Computed values

Calculations on tetragonal strontium manganese oxide Sr3Mn2O7 in I4/mmm with r2SCAN+DMFT at 600 K, paramagnetic yield an instantaneous local moment by DMFT of 3.09 μB, a lasting local moment by DMFT of 2.89 μB and a paramagnet's gap by DMFT of 2.0 eV. With PBEsol+DMFT at 600 K, paramagnetic, we obtain for rhombohedral calcium nickel oxide CaNi4O8 in R-3m an instantaneous local moment by DMFT of 1.845 μB, a lasting local moment by DMFT of 1.78 μB and a paramagnet's gap by DMFT of 0.8 eV. With PBEsol+DMFT at 600 K, paramagnetic, we obtain for monoclinic nickel oxide Ni5O6 in C2/m an instantaneous local moment by DMFT of 1.879 μB, a lasting local moment by DMFT of 1.83 μB and a paramagnet's gap by DMFT of 0.3 eV. With PBEsol+DMFT at 600 K, paramagnetic, we obtain for tetragonal copper bismuth oxide in P4/ncc an instantaneous local moment by DMFT of 0.936 μB and a lasting local moment by DMFT of 0.83 μB. Calculations on tetragonal strontium technetium oxide Sr2TcO4 in I4/mmm with PBEsol+DMFT at 600 K, paramagnetic yield an instantaneous local moment by DMFT of 2.78 μB, a lasting local moment by DMFT of 2.53 μB and a paramagnet's gap by DMFT of 0.8 eV. Calculations on rhombohedral Ni2ScSbO6 in R3 with r2SCAN+DMFT at 600 K, paramagnetic yield an instantaneous local moment by DMFT of 1.918 μB, a lasting local moment by DMFT of 1.88 μB and a paramagnet's gap by DMFT of 4.0 eV.